[r2SCAN+rVV10] Ag₂K₂TeSe₄ in C2/m, #12: imaginary dielectric function ε2 (interband only) at 3 eV = 9.9, imaginary dielectric function ε2 (interband only) at 5 eV = 6.3